Simulation summary

bare rutile GeO2(110), etch step *GeCl + HCl(g) → *GeCl-Cl + H (on 1 O) (HCl splitting its H-Cl bond; once the site has reacted with 1 HCl), 1.07 nm² cell by r2SCAN+rVV10 (remark: sensitive to the slab's thickness) => E_HOMO − E_vac of the slab before reaction -8.17 eV, energy of the lowest unoccupied state of the initial slab, referenced to vacuum -5.86 eV
a bilayer of GaSe-type GaInS2 (S-In-Ga-S from the bottom) on HfSe2 in AbC AbbA stacking, sites lettered from the bottom, anions in capitals, strained to a common lattice by rev-vdW-DF2 (remark: not checked against measurements) => potential step (top vacuum minus bottom vacuum) 313.0 mV, rigid-layer shear (C) mode frequency 15.5 1/cm, interlayer breathing mode frequency in the rigid-layer approximation 27.9 1/cm